First-principles data

CaYbCu2Sb2 in P-3m1, trigonal | r2SCAN | nearest neighbours (Cu–Sb) 2.56 Å | nearest neighbours (Yb–Cu) 3.17 Å | nearest neighbours (Ca–Sb) 3.28 Å
Zr2Ni2Ag in P4/mbm, tetragonal | r2SCAN | formation energy -0.36 eV per atom
LaRh2O6 in P-31m, trigonal | r2SCAN shifted to the HSE06 gap | computed onset above band gap 0.07 eV | onset of direct absorption at 10 per μm 0.61 eV | direct absorption at 589 nm 3.8 per μm | efficiency of an ideal solar cell 0.5 μm thick by direct absorption 15.2 %
CsTlSiSeS2 in C2/m, monoclinic | HSE06 | computed band gap 3.11 eV